Calculated properties

Calculations on the removal of one surface atom as HfF4(g) on hydroxylated monoclinic HfO2(001), with 7.6 bridging OH per nm², after replacing 5.7 OH per nm² by F (1.05 nm² cell) with rev-vdW-DF2//r2SCAN+rVV10 (remark: not checked against measurements; an upper bound) yield an energy cost of removal at the easiest site found, with any ligands abstracted from the surface of 5.30 eV.
With rev-vdW-DF2//r2SCAN+rVV10, we obtain for the removal of one surface atom as CuCl(g) on initially clean Cu(100) after adsorption of 15.8 Cl atoms per nm² (surface unit cell of 1.01 nm²) (remark: not checked against measurements; a rebuilt layer, which a real surface needn't reach; an upper bound) an energy cost of removal at the easiest site found, with any ligands abstracted from the surface of 2.20 eV.